DFT results

tetragonal CaWSe$_{4}$ in I4$_{1}$/a was studied in optB88-vdW, where its cell volume per atom equals 28.1 Å³/atom.